Simulation summary

AsOF [P21, no. 4], ε_biax = -1% in the (010) plane by rev-vdW-DF2 => longest distance from F to its first shell of neighbours 1.827 Å, strain normal to the (010) plane 0.559 %
tetrafluorobenzene [P21/c, no. 14], at 6 gigapascals by r²SCAN+D3(BJ) => longest distance from F to its first shell of neighbours 1.339 Å, change in volume -20.11 %
PaRbF6 [Cmme, no. 67], at 7.5 gigapascals by r²SCAN+D3(BJ) => longest distance from F to its first shell of neighbours 2.606 Å, change in volume -22.80 %
C3F6 [P-1], at 1 GPa by r²SCAN+D3(BJ) => longest distance from F to its first shell of neighbours 1.348 Å, change in volume -7.213 %
Ag3AlF8 [C222], -2% uniaxial strain along [100] by r²SCAN => longest distance from F to its first shell of neighbours 2.099 Å, mean transverse strain 0.615 %
TlAgRb2F6 [C2/m, no. 12], +1% strain applied along the [100] axis by HSE06 => longest distance from F to its first shell of neighbours 2.472 Å, mean transverse strain -0.372 %
BiAgCuF8 [Cm, no. 8], -0.75% strain applied along the [100] axis by r²SCAN => longest distance from F to its first shell of neighbours 2.288 Å
silicon(IV) fluoride [C2/c, no. 15], ε_biax = +2% in the (001) plane by HSE06+D3 => longest distance from F to its first shell of neighbours 1.565 Å, strain normal to the (001) plane -1.355 %
C28H12F4N4O2S2 [P-1, no. 2] by HSE06+D3 => longest distance from F to its first shell of neighbours 1.329 Å
C10H8Br2F2N2Pd [P-1] by rVV10 => longest distance from F to its first shell of neighbours 2.207 Å
BaAg2IrF8 [P2/m], +3% biaxial strain in the (100) plane by r²SCAN => longest distance from F to its first shell of neighbours 2.984 Å, strain normal to the (100) plane -2.715 %